Computed values

MgTiS2(10-13) surface (P63/mmc) | DFT-r2SCAN | surface energy 0.97 J/m2